Calculated properties

When Fe2Pd3Pt3 in Fmmm, no. 69 is calculated with PBEsol+DMFT, the largest long-lived d-shell local moment in the paramagnetic state is 2.958 Bohr magnetons and the largest unscreened (instantaneous) d-shell local moment is 3.083 Bohr magnetons.
We ran r2SCAN on FeS4Zn3 in I-42m, no. 121 and found that its net magnetization is 0.50 μB/atom.
When Br5Cs2Li2Na in P1, no. 1 (Cm order) is calculated with HSE06, the calculated VBM–CBM gap is 5.44 eV.
When CrRh3 in Pm-3m, no. 221 (+3.6% uniaxial strain along [111], other dimensions held) is calculated with SevenNet-0 (machine-learned potential), the E(ε) − E(0) is 19.25 meV/atom and the uniaxial tensile stress (negative in compression) is 11.68 GPa.